| Crystal | System | Functional | Site-projected magnetic moment at the solute, μ_solute [Bohr magnetons] | Difference in total spin moment between the defective and perfect supercells, M(defect) − M(perfect) [Bohr magnetons] |
|---|---|---|---|---|
| α-Co | palladium at a substitutional site (Pd(Co)) | PBEsol | 0.3 | -1.1 |